Calculated properties

When Cd substituting for Si in BaSi2 (P4332) (6.25% Cd) is calculated with r²SCAN, the lattice constant a is 6.786 Å, the mean distance from the doped site to its 3 nearest neighbours is 2.620 Å and the change in volume per atom is 2.026 %.
When MnCr₃Pt₁₂ (Im-3m, no. 229) is calculated with GGA-PBEsol, the net moment is 0.75 μB per atom.
We ran GGA-PBEsol on CrB-type YGe and found that its density of states within about 0.2 eV of the Fermi level is 0.485 states/eV per atom and its mean Fermi velocity is 4.808 10⁵ m/s.
When KAt (Fm-3m, no. 225) is calculated with HSE, the lattice constant a is 7.328 Å, the density is 4.204 g/cm³, the mean distance to the nearest neighbour is 3.664 Å and the shortest distance between two atoms is 3.664 Å.
When the Fe₇Ni₃ (100) surface (C2/m, no. 12) (12.6 Å slab) is calculated with GGA-PBEsol, the calculated band gap is 0.00 eV.
We ran BEEF-vdW on the (10-11) surface of Pd4Ag (R-3m) (4.8 Å film) (remark: doubtful: it includes the strain energy of another functional's geometry) and found that its surface energy is 1.39 J/m².
We ran HSEsol on V3Mo (Cmcm) and found that its calculated band gap is 0.00 eV.
When MgHg₄STe₄ (I-4m2, no. 119) is calculated with r²SCAN, the energy of formation is -0.35 eV per atom.
When Ga(Al) (next to 9 Al and 3 Cu) in CoCuAl₄ (P3m1, no. 156) (1 of 16 replaced) is calculated with r2SCAN+rVV10, the density of states within about 0.4 eV of the Fermi level is 0.395 states/eV per atom, the spin polarisation near the Fermi level is -22.61 %, the net spin moment of the cell is 3.63 μB and the largest spin moment on one atom is 1.048 μB.
We ran rVV10 on an isolated sheet of Na₂TcI₆ (R-3, no. 148) (1 monolayer) and found that its calculated band gap is 0.00 eV.
We ran GGA-PBEsol on V(Zn)⁰ in Cd₃ZnS₂Te₂ (P3m1, no. 156) (supercell size: 32 atoms) (remark: doubtful) and found that its net spin moment of the cell is 0.222 μB and its largest spin moment on one atom is 0.050 μB.
We ran HSE on Ni(In) (site 1 of 3) in In₇Te₁₀ (R32, no. 155) (1 of 14 replaced) (remark: doubtful: it includes the strain energy of another functional's geometry) and found that its substitution energy is 1.54 eV.